Computed values

At the HSE06 level, K2Se5 (#12) shows a calculated largest E_g near the Fermi energy of 1.452 eV and a calculated HOMO-LUMO gap of 1.452 eV. According to HSE06+D3, Bi3SbSe8 (P1) has an average volume per atom of 29.3 A^3/atom. According to PBEsol, the Pd6Cu2Ge (10-10) surface (#189) (film 6.3 angstroms in thickness) has a DOS near E_F (about ±0.2 eV) of 0.620 states/eV per atom. At the r2SCAN+D3(BJ)-ATM level, the point defect Ti(i)^{0} in cubic Rb2TiF6 (#225) (36-atom supercell) (remark: doubtful: the run may have ended in a false, metastable or unconverged electronic or spin state) shows a max. atomic spin moment m_s of 1.418 μB. According to DD-r2SCANH, Cd2OS (Pnma) has a calculated largest E_g near the Fermi energy of 1.499 eV and a calculated HOMO-LUMO gap of 1.499 eV. According to TASK, the SrCaZn2Sn2 (11-20) surface (#156) (film 9.3 angstroms in thickness) has a calculated lowest direct band-gap energy E_dir of 0.531 eV. At the evGW@r2SCAN level, the point defect S(O) (4-fold site) in MgCuVO4 (#63) (1 of 16 replaced) shows a calculated largest E_g near the Fermi energy of 3.217 eV and a calculated HOMO-LUMO gap of 3.217 eV. At the HSE06 level, a (001)-oriented film of Fe5Co6Al (slab thickness ca. 12 Å, Miller indices {110} referred to the underlying cubic lattice) shows an E_vac − E_F of 4.90 eV. At the HSE06 level, Se substituting for Ni in Ni2SiO4 (Fd-3m) (1 in 8) shows an average distance from the dopant site to its 6 nearest neighbors of 2.284 Å and a relative variation of the volume per atom of 6.583 %. At the LDA level, Ga substituting for As in Ag3AsS4 (Pmn21) (1 in 4) (remark: doubtful: it includes the strain energy of another functional's geometry) shows a substitution energy of -1.06 eV. At the r2SCAN level, Ga2AlP3 (#5) shows a calculated bandgap energy of 1.89 eV. At the r2SCAN+D3(BJ) level, BiSbSe3 (#31) shows a hole effective mass m_h* harmonically averaged over directions of 0.809 m_e. According to rMS-RPBEl, LaSc2Ga2 (#139) (remark: doubtful: it includes the strain energy of another functional's geometry) has a formation energy of -0.52 eV/atom. According to r2SCAN, the (100) surface of Nb2WTiO8 (Cmmm) (6.8 Å film) has an E_vac − E_F of 4.03 eV. At the r2SCAN+D3(BJ)-ATM level, the CuS2 (10-10) surface (#166) (film 8.4 angstroms in thickness) (remark: doubtful: the cells may differ in a second way, such as a distortion that only some of them made, so their differences needn't come from the stated change) shows a γ_surf of 0.57 J/m². At the r2SCAN level, a (101) film of Co2PtNi2Al5 (about 8 Å thick (on the ordered crystal's own axes)) shows a DOS near E_F (about ±0.2 eV) of 0.397 states/eV per atom, a spin polarization near the Fermi level of 15.23 % and a max. atomic spin moment m_s of 1.784 μB.